Computed values

Crystal & System & Functional & Remark & Reaction energy from separated reactants to separated products [eV] \\
\hline
a Si dangling bond (backed by two Si and one O) near the interface of HfO2/SiO2 on Si(001) & 0.5 Å into the Si from interface 4, the lower (001) face of Si against SiO2, total charge 0, reaction: Si-H + HF → Si-F + H2 & RPBE & one path at one site in one model; not checked against measurements & -1.13 \\
Si₂Ge≡Ge• centre near the SiO2/relaxed Si0.75Ge0.25(001) interface & 0.9 Å into the Si0.75Ge0.25 from interface 1, total charge 0, reaction: Ge• + HF → Ge-F + H & HSE06 & one path at one site in one model; not checked against measurements & 1.10 \\